CoPN2 [Fdd2], (101) surface / r2SCAN (remark: may be polar) / specific surface energy: 0.72 J/m²
Tl2Ge2O5 [Pbcn], start: r²SCAN, carriers: holes / G₀W₀@r2SCAN / m_h* (G0W0, lightest direction): 1.40 mₑ / one-shot GW effective mass of holes in the heaviest direction: 2.54 mₑ / assured hole density-of-states effective mass (G0W0): 1.50 mₑ / G0W0 Fermi surface complexity factor for holes: 0.8 / assured Fermi surface complexity factor for holes from G0W0: 0.8
Pb₅As₄ [No. 164] / optB86b-vdW / atomic volume: 27.6 Å^3/atom
Cu₇Be₆(011̄2) [No. 166] / r2SCAN / WF: 4.76 eV